When Co3 Ni1 Rh2 in C2/m, #12 is calculated with r2SCAN meta-GGA, the shortest bond length from Rh to its first coordination sphere is 2.529 Å and the maximum distance from Rh to its first-shell neighbors is 2.677 Å.
We ran DFT (PBEsol) on Hf1 Rh4 Ta3 in Cm, #8 and found that its shortest bond length from Rh to its first coordination sphere is 2.607 Å and its maximum distance from Rh to its first-shell neighbors is 3.245 Å.
When rhodium bromide (RhBr$_3$) in C2/m, #12 is calculated with HSE06+D3, the shortest bond length from Rh to its first coordination sphere is 2.472 Å and the maximum distance from Rh to its first-shell neighbors is 2.476 Å.